Relaxed structures from a DFT study of interstitial Cu at the Sb core of the 30° Shockley partial in GaSb (F-43m)

They can include metastable forms and reference structures, such as a clean host or a free molecule. Learned potentials proposed many of the starting structures, and made any amorphous part.

The defect in the dipole's cell (CuGa288Sb288, charge -1), relaxed in r2SCAN:
577
Lattice="23.1983 -21.2788 1.0439 21.9976 21.2788 -0.9209 0 0 17.3492" pbc="T T T"
Sb 13.526 10.184 -0.386
Ga 31.084 11.087 -0.315
Sb 18.607 6.634 -0.196
Sb 26.137 6.627 -0.164
Ga 21.117 7.509 -0.162
Ga 28.632 7.513 -0.222
Sb 21.091 10.165 -0.175
Sb 28.601 10.166 -0.228
Ga 23.598 11.047 -0.17
Ga 16.049 11.057 -0.247
Sb 16.075 13.72 -0.217
Ga 26.104 14.589 -0.169
Sb 23.714 3.085 -0.078
Ga 18.667 3.978 -0.125
Ga 26.207 3.974 -0.106
Sb 23.602 13.703 -0.133
Ga 18.598 14.596 -0.142
Sb 26.137 17.242 -0.088
Sb 18.662 17.253 -0.053
Ga 16.362 0.443 0.049
Ga 21.185 18.151 -0.025
Sb 13.891 -0.473 0.12
Ga 9.587 -0.231 0.122
Ga 23.835 0.433 0.052
Ga 14.021 -3.123 0.288
Ga 29.069 -3.098 0.265
Sb 31.697 -7.507 0.436
Sb 34.23 -3.879 0.434
Ga 11.577 -6.697 0.477
Ga 34.214 -6.566 0.536
Sb 11.56 -4.057 0.455
Sb 9.078 -7.556 0.637
Ga 6.63 -3.125 0.778
Ga 36.776 -3.038 0.931
Sb 6.798 -0.455 0.904
Ga 4.318 0.482 0.998
Sb 44.586 -0.462 1.191
Ga 42.116 0.446 1.253
Sb 4.609 3.126 1.306
Sb 36.935 -0.392 1.408
Ga 7.173 3.989 1.366
Sb 7.194 6.65 1.492
Ga 37.322 4.055 1.623
Sb 37.361 6.693 1.657
Ga 9.73 7.497 1.691
Sb 12.353 3.063 1.838
Sb 34.836 3.221 1.825
Ga 32.367 7.572 1.796
Sb 32.346 10.212 1.822
Ga 12.262 11.097 1.755
Sb 14.816 6.638 1.867
Sb 29.893 6.639 1.936
Sb 17.317 10.177 1.936
Ga 14.864 3.977 1.954
Ga 29.952 3.983 2.004
Sb 22.378 6.624 2.016
Ga 17.333 7.517 1.958
Ga 24.88 7.505 2.006
Sb 24.848 10.158 1.995
Ga 27.347 11.04 1.952
Ga 19.833 11.054 1.991
Sb 19.848 13.713 2.029
Sb 27.335 13.69 1.987
Ga 22.36 14.599 2.047
Sb 32.522 -0.437 2.129
Sb 19.944 3.09 2.066
Sb 27.469 3.089 2.065
Ga 22.446 3.969 2.077
Sb 22.413 17.257 2.136
Ga 24.925 18.156 2.107
Sb 25.137 -0.456 2.21
Ga 20.079 0.439 2.226
Ga 27.627 0.435 2.167
Sb 17.587 -0.448 2.259
Ga 12.731 0.466 2.309
Sb 20.269 -18.168 2.384
Ga 22.776 -17.272 2.352
Sb 22.843 -14.615 2.433
Ga 25.355 -13.73 2.446
Ga 22.836 -6.643 2.439
Sb 22.775 -3.989 2.367
Ga 17.746 -3.099 2.384
Ga 25.277 -3.108 2.374
Ga 17.855 -13.708 2.494
Sb 17.86 -11.058 2.516
Sb 25.377 -11.071 2.476
Ga 20.359 -10.178 2.473
Ga 27.893 -10.192 2.526
Sb 20.335 -7.525 2.452
Sb 27.883 -7.532 2.496
Ga 15.311 -6.651 2.523
Sb 15.262 -3.998 2.463
Sb 30.357 -3.982 2.477
Ga 32.865 -3.055 2.529
Ga 12.845 -10.184 2.64
Ga 30.398 -6.643 2.577
Sb 10.323 -0.59 2.578
Sb 32.95 -11.1 2.69
Sb 12.818 -7.534 2.651
Sb 35.481 -7.501 2.742
Ga 10.316 -3.248 2.661
Ga 34.81 0.708 2.658
Ga 7.831 -6.711 2.838
Sb 7.829 -4.071 2.907
Ga 38.014 -6.654 2.984
Sb 38.068 -3.992 3.073
Ga 40.617 -3.129 3.169
Sb 3.108 -0.452 3.184
Ga 7.945 0.476 3.193
Ga 0.619 0.449 3.267
Sb 40.885 -0.475 3.404
Ga 38.421 0.391 3.507
Sb 8.4 3.093 3.581
Sb 38.545 3.082 3.732
Ga 36.114 7.573 3.836
Ga 10.985 3.872 3.94
Sb 10.992 6.568 3.902
Ga 33.631 4.175 3.984
Sb 33.595 6.782 3.977
Ga 13.513 7.495 4.009
Sb 13.519 10.177 3.954
Ga 31.1 11.054 4.022
Sb 18.604 6.63 4.143
Ga 28.64 7.518 4.111
Sb 28.604 10.168 4.11
Ga 16.042 11.058 4.092
Sb 16.064 13.726 4.124
Sb 16.158 3.087 4.163
Sb 31.214 3.093 4.156
Ga 18.669 3.974 4.216
Ga 26.208 3.969 4.229
Sb 26.146 6.624 4.171
Ga 21.115 7.508 4.177
Sb 21.091 10.164 4.161
Ga 23.598 11.048 4.168
Sb 23.604 13.704 4.205
Ga 18.589 14.596 4.201
Ga 26.108 14.591 4.175
Ga 31.281 0.411 4.308
Sb 23.717 3.085 4.255
Sb 26.146 17.249 4.256
Sb 18.644 17.255 4.298
Ga 21.166 18.153 4.319
Sb 21.388 -0.451 4.383
Sb 28.813 -0.457 4.389
Ga 16.333 0.443 4.433
Ga 23.876 0.433 4.366
Sb 24.014 -18.165 4.513
Ga 26.54 -17.272 4.525
Sb 19.019 -3.991 4.549
Ga 21.51 -3.103 4.523
Ga 19.028 -17.275 4.571
Sb 19.092 -14.617 4.642
Sb 26.608 -14.612 4.618
Ga 21.593 -13.729 4.609
Sb 21.608 -11.071 4.637
Ga 24.115 -10.188 4.64
Sb 24.097 -7.532 4.617
Ga 26.606 -6.655 4.648
Ga 19.078 -6.643 4.618
Sb 26.55 -3.999 4.566
Ga 14.013 -3.124 4.639
Ga 29.055 -3.102 4.608
Sb 13.844 -0.47 4.556
Ga 29.132 -13.729 4.691
Sb 29.163 -11.064 4.712
Ga 16.609 -10.178 4.693
Sb 16.584 -7.53 4.676
Sb 14.117 -11.069 4.775
Ga 31.689 -10.183 4.83
Sb 31.702 -7.504 4.772
Ga 11.563 -6.668 4.847
Sb 34.248 -3.881 4.768
Ga 34.221 -6.567 4.87
Sb 11.535 -4.008 4.873
Sb 9.082 -7.579 4.983
Ga 6.653 -3.149 5.129
Ga 36.816 -3.082 5.246
Ga 34.896 0.703 5.17
Sb 6.805 -0.485 5.356
Ga 4.342 0.458 5.385
Sb 44.532 -0.457 5.541
Ga 42.048 0.445 5.626
Sb 37.175 -0.463 5.689
Sb 4.587 3.114 5.653
Ga 7.131 3.997 5.741
Sb 7.188 6.656 5.833
Ga 37.348 4.06 5.912
Sb 37.37 6.697 5.978
Ga 9.726 7.496 6.033
Sb 34.878 3.2 6.073
Ga 12.258 11.097 6.094
Sb 12.32 3.018 6.196
Sb 14.8 6.613 6.208
Ga 32.36 7.574 6.183
Sb 32.347 10.208 6.186
Ga 14.847 3.944 6.295
Ga 29.943 3.984 6.303
Sb 29.886 6.638 6.275
Ga 17.321 7.502 6.295
Ga 24.884 7.503 6.339
Sb 17.31 10.164 6.27
Sb 24.847 10.155 6.331
Ga 19.828 11.043 6.327
Ga 27.346 11.033 6.291
Sb 27.331 13.682 6.331
Sb 32.747 -0.378 6.412
Sb 19.956 3.09 6.401
Sb 27.462 3.087 6.405
Ga 22.455 3.971 6.414
Sb 22.383 6.624 6.351
Sb 19.845 13.701 6.363
Ga 22.355 14.591 6.383
Ga 24.912 18.152 6.447
Ga 20.142 0.441 6.539
Ga 27.58 0.433 6.545
Sb 22.406 17.248 6.467
Sb 17.669 -0.458 6.563
Sb 25.105 -0.461 6.567
Sb 20.255 -18.167 6.727
Ga 22.767 -17.27 6.695
Sb 22.774 -3.993 6.705
Ga 17.766 -3.112 6.713
Ga 25.274 -3.112 6.713
Sb 22.836 -14.613 6.772
Ga 17.863 -13.707 6.823
Ga 25.35 -13.725 6.786
Sb 25.377 -11.066 6.814
Ga 20.361 -10.179 6.809
Sb 20.335 -7.527 6.789
Sb 27.892 -7.521 6.835
Ga 22.835 -6.646 6.778
Sb 15.286 -4.016 6.791
Sb 30.379 -3.959 6.809
Ga 12.564 0.409 6.756
Sb 17.862 -11.059 6.851
Ga 27.894 -10.183 6.869
Ga 15.331 -6.668 6.853
Ga 30.41 -6.625 6.912
Ga 32.893 -3.015 6.852
Sb 32.946 -11.101 7.028
Ga 12.86 -10.233 6.959
Sb 12.853 -7.597 6.954
Sb 35.474 -7.502 7.083
Ga 10.309 -3.256 7.136
Ga 7.827 -6.728 7.176
Ga 38.004 -6.651 7.334
Sb 7.821 -4.091 7.273
Sb 38.045 -3.987 7.438
Ga 40.588 -3.115 7.517
Sb 3.058 -0.456 7.515
Ga 0.597 0.456 7.585
Ga 7.935 0.475 7.572
Sb 10.292 -0.672 7.781
Sb 40.762 -0.45 7.785
Ga 38.278 0.487 7.936
Sb 8.391 3.089 7.926
Sb 38.512 3.146 8.083
Sb 10.987 6.574 8.244
Ga 36.121 7.546 8.173
Ga 10.98 3.885 8.287
Ga 33.645 4.006 8.297
Sb 33.632 6.661 8.304
Ga 13.511 7.495 8.348
Sb 13.518 10.175 8.29
Sb 28.599 10.155 8.449
Ga 16.043 11.049 8.428
Ga 31.083 11.065 8.363
Sb 16.175 3.083 8.496
Sb 31.178 3.118 8.483
Ga 18.678 3.979 8.548
Sb 18.609 6.634 8.478
Sb 26.137 6.623 8.51
Ga 21.12 7.51 8.512
Ga 28.631 7.504 8.452
Sb 21.09 10.165 8.5
Ga 23.597 11.045 8.505
Sb 16.069 13.714 8.457
Sb 23.597 13.701 8.544
Ga 18.591 14.591 8.532
Ga 26.098 14.588 8.514
Ga 31.405 0.475 8.555
Sb 23.718 3.083 8.595
Ga 26.209 3.971 8.568
Sb 18.65 17.249 8.62
Sb 26.123 17.241 8.596
Sb 21.374 -0.454 8.736
Sb 28.912 -0.448 8.689
Ga 16.462 0.444 8.725
Ga 23.854 0.431 8.72
Ga 21.169 18.149 8.651
Sb 14.018 -0.491 8.812
Sb 24.008 -18.162 8.852
Ga 19.023 -17.268 8.917
Ga 26.533 -17.266 8.873
Ga 21.588 -13.726 8.95
Sb 19.021 -3.997 8.889
Sb 26.557 -3.99 8.903
Ga 21.511 -3.107 8.862
Ga 29.067 -3.098 8.94
Sb 19.084 -14.61 8.983
Sb 26.603 -14.609 8.956
Ga 29.13 -13.737 9.042
Sb 21.608 -11.068 8.976
Ga 16.606 -10.194 9.031
Ga 24.116 -10.185 8.98
Sb 16.584 -7.544 9.017
Sb 24.101 -7.527 8.955
Ga 19.077 -6.651 8.958
Ga 26.612 -6.648 8.987
Ga 14.043 -3.153 8.968
Sb 14.114 -11.091 9.117
Sb 29.161 -11.07 9.054
Sb 31.695 -7.505 9.112
Sb 34.229 -3.877 9.109
Ga 31.685 -10.185 9.17
Ga 11.617 -6.83 9.163
Ga 34.213 -6.564 9.212
Sb 11.631 -4.219 9.172
Sb 9.085 -7.585 9.32
Ga 6.615 -3.133 9.464
Ga 36.776 -3.036 9.605
Sb 6.649 -0.461 9.664
Ga 4.21 0.472 9.734
Sb 44.547 -0.461 9.858
Ga 42.087 0.449 9.921
Sb 4.572 3.114 9.999
Sb 36.939 -0.39 10.081
Ga 7.137 3.966 10.108
Sb 7.186 6.633 10.181
Ga 37.322 4.056 10.3
Sb 37.36 6.694 10.336
Ga 9.722 7.49 10.38
Ga 12.257 11.094 10.431
Sb 12.365 3.035 10.515
Sb 34.836 3.22 10.501
Sb 14.815 6.629 10.541
Ga 32.366 7.561 10.472
Sb 32.349 10.198 10.5
Ga 14.871 3.967 10.626
Sb 29.892 6.632 10.611
Ga 17.332 7.513 10.632
Sb 17.314 10.173 10.61
Ga 27.348 11.039 10.625
Sb 10.356 -0.685 10.743
Sb 19.954 3.091 10.739
Sb 27.467 3.086 10.741
Ga 29.951 3.978 10.68
Sb 22.382 6.625 10.689
Ga 24.883 7.505 10.68
Sb 24.849 10.158 10.669
Ga 19.829 11.05 10.665
Sb 19.84 13.708 10.704
Sb 27.34 13.688 10.662
Ga 22.349 14.592 10.722
Sb 32.522 -0.436 10.806
Ga 27.626 0.433 10.845
Ga 22.452 3.972 10.75
Sb 22.394 17.248 10.809
Ga 24.897 18.149 10.787
Sb 17.666 -0.457 10.923
Sb 25.136 -0.456 10.89
Ga 12.74 0.423 10.929
Ga 20.136 0.442 10.897
Ga 22.767 -17.266 11.035
Sb 22.776 -3.989 11.045
Sb 20.261 -18.166 11.061
Sb 22.836 -14.611 11.11
Ga 25.349 -13.728 11.129
Ga 20.358 -10.179 11.149
Sb 20.335 -7.526 11.13
Ga 22.836 -6.644 11.116
Sb 15.297 -4.022 11.133
Ga 17.773 -3.111 11.054
Ga 25.277 -3.108 11.05
Ga 17.855 -13.71 11.17
Sb 17.859 -11.06 11.195
Sb 25.373 -11.069 11.154
Ga 27.891 -10.194 11.212
Sb 27.881 -7.533 11.175
Ga 15.333 -6.673 11.193
Sb 30.355 -3.981 11.153
Ga 32.864 -3.054 11.205
Ga 12.867 -10.255 11.314
Sb 12.866 -7.626 11.325
Ga 30.396 -6.642 11.254
Ga 10.353 -3.286 11.293
Ga 34.813 0.707 11.335
Sb 32.945 -11.105 11.367
Sb 35.478 -7.504 11.416
Ga 7.835 -6.707 11.507
Sb 7.846 -4.069 11.58
Ga 38.01 -6.656 11.659
Sb 38.064 -3.994 11.747
Ga 40.612 -3.129 11.845
Ga 8.068 0.396 11.775
Sb 2.987 -0.463 11.872
Ga 0.534 0.457 11.948
Sb 40.882 -0.474 12.084
Ga 38.419 0.392 12.186
Sb 8.445 3.026 12.257
Sb 38.541 3.083 12.411
Ga 36.117 7.567 12.526
Ga 11.01 3.865 12.619
Sb 10.999 6.561 12.577
Sb 13.52 10.177 12.627
Ga 33.631 4.173 12.662
Sb 33.595 6.78 12.656
Ga 13.515 7.497 12.682
Ga 31.097 11.055 12.694
Sb 16.168 3.089 12.835
Sb 31.214 3.092 12.833
Sb 18.609 6.633 12.816
Sb 26.145 6.623 12.846
Ga 21.118 7.51 12.85
Ga 28.639 7.516 12.786
Sb 21.092 10.165 12.835
Sb 28.604 10.165 12.783
Ga 23.598 11.048 12.841
Ga 16.042 11.059 12.767
Sb 16.062 13.726 12.799
Ga 26.105 14.594 12.844
Sb 23.717 3.086 12.932
Ga 18.673 3.977 12.886
Ga 26.207 3.969 12.905
Sb 23.604 13.703 12.877
Ga 18.586 14.596 12.877
Sb 26.15 17.247 12.918
Ga 31.28 0.41 12.986
Sb 18.641 17.254 12.974
Ga 21.161 18.151 12.997
Sb 13.922 -0.474 13.142
Sb 28.811 -0.456 13.067
Sb 21.39 -0.45 13.077
Ga 16.384 0.443 13.054
Ga 23.877 0.434 13.051
Sb 24.004 -18.163 13.194
Ga 26.537 -17.271 13.227
Sb 19.022 -3.99 13.233
Sb 26.547 -3.997 13.244
Ga 21.513 -3.102 13.202
Ga 19.024 -17.273 13.251
Sb 19.088 -14.615 13.322
Sb 26.603 -14.612 13.299
Ga 21.589 -13.727 13.289
Sb 21.605 -11.069 13.316
Ga 24.111 -10.186 13.319
Sb 24.094 -7.53 13.296
Ga 26.604 -6.652 13.326
Ga 19.079 -6.643 13.299
Ga 14.027 -3.131 13.285
Ga 29.053 -3.101 13.285
Ga 29.136 -13.751 13.392
Sb 29.165 -11.079 13.393
Ga 16.609 -10.18 13.374
Sb 16.586 -7.532 13.362
Sb 31.7 -7.507 13.447
Sb 34.247 -3.882 13.443
Sb 14.121 -11.078 13.476
Ga 31.687 -10.186 13.508
Ga 11.59 -6.735 13.476
Ga 34.22 -6.568 13.546
Sb 11.581 -4.1 13.473
Sb 9.087 -7.58 13.65
Ga 6.642 -3.105 13.773
Ga 34.898 0.701 13.849
Ga 36.816 -3.082 13.922
Sb 6.797 -0.458 13.965
Ga 4.336 0.438 13.984
Sb 44.512 -0.459 14.24
Ga 42.035 0.445 14.317
Sb 4.61 3.089 14.325
Sb 37.178 -0.464 14.369
Ga 7.19 3.902 14.46
Sb 7.206 6.594 14.512
Ga 37.348 4.061 14.595
Sb 37.369 6.697 14.668
Ga 9.727 7.486 14.709
Sb 34.877 3.199 14.75
Ga 12.258 11.095 14.768
Sb 10.194 -0.626 14.925
Sb 12.351 3.024 14.867
Sb 14.813 6.628 14.878
Ga 32.359 7.581 14.858
Sb 17.316 10.172 14.944
Sb 32.345 10.218 14.861
Ga 14.852 3.964 14.964
Ga 29.943 3.987 14.979
Sb 22.382 6.626 15.026
Sb 29.886 6.642 14.951
Ga 17.329 7.512 14.967
Ga 24.884 7.506 15.013
Sb 24.85 10.159 15.005
Ga 19.832 11.048 15.001
Ga 27.348 11.042 14.963
Sb 19.85 13.706 15.037
Sb 27.341 13.692 14.996
Sb 32.749 -0.379 15.087
Sb 19.95 3.092 15.077
Sb 27.461 3.089 15.081
Ga 22.45 3.971 15.089
Ga 22.36 14.595 15.055
Sb 22.417 17.251 15.138
Ga 24.925 18.154 15.111
Sb 17.63 -0.449 15.248
Ga 20.114 0.442 15.224
Ga 27.578 0.435 15.225
Sb 25.101 -0.458 15.252
Ga 12.602 0.385 15.279
Sb 20.252 -18.168 15.404
Ga 22.762 -17.27 15.374
Sb 22.835 -14.613 15.45
Sb 22.77 -3.99 15.387
Ga 17.755 -3.102 15.39
Ga 25.271 -3.109 15.391
Ga 17.861 -13.704 15.504
Ga 25.348 -13.724 15.466
Sb 17.86 -11.056 15.535
Sb 25.377 -11.065 15.49
Ga 20.358 -10.176 15.489
Ga 27.895 -10.183 15.542
Sb 20.331 -7.523 15.473
Sb 27.892 -7.521 15.508
Ga 15.319 -6.653 15.53
Ga 22.832 -6.643 15.457
Sb 15.273 -4 15.465
Sb 30.38 -3.96 15.484
Ga 32.893 -3.016 15.527
Sb 12.836 -7.566 15.647
Ga 30.411 -6.626 15.586
Ga 10.323 -3.176 15.639
Sb 32.948 -11.109 15.7
Ga 12.853 -10.207 15.65
Sb 35.475 -7.503 15.757
Ga 7.832 -6.69 15.837
Sb 7.837 -4.053 15.91
Ga 38.004 -6.651 16.01
Cu 7.911 0.469 16.045
Sb 38.047 -3.987 16.115
Ga 40.59 -3.117 16.196
Sb 3.1 -0.455 16.163
Ga 0.631 0.45 16.261
Sb 40.765 -0.453 16.476
Ga 38.28 0.483 16.62
Sb 8.452 2.951 16.638
Sb 38.515 3.142 16.761
Ga 10.96 3.892 16.937
Sb 11.008 6.58 16.912
Ga 36.115 7.565 16.857
Ga 33.645 4.011 16.972
Sb 33.63 6.667 16.979
Ga 13.52 7.507 17.018
Ga 31.406 0.477 17.229
Sb 16.161 3.09 17.17
Sb 31.179 3.121 17.158
Sb 21.347 -0.451 17.421
Sb 28.915 -0.447 17.363
Sb 24.021 -18.166 17.52
Ga 26.548 -17.274 17.53
Ga 21.498 -3.103 17.541
Ga 19.023 -17.27 17.593
Sb 26.612 -14.614 17.626
Ga 21.589 -13.726 17.626
Sb 24.102 -7.527 17.63
Ga 19.065 -6.641 17.637
Sb 19.004 -3.987 17.57
Sb 26.559 -3.989 17.577
Sb 19.086 -14.612 17.66
Ga 29.142 -13.744 17.697
Sb 21.61 -11.068 17.652
Sb 29.165 -11.075 17.719
Ga 16.598 -10.18 17.711
Ga 24.116 -10.184 17.654
Sb 16.57 -7.528 17.698
Ga 26.613 -6.646 17.659
Sb 14.103 -11.065 17.808
Ga 31.688 -10.187 17.84
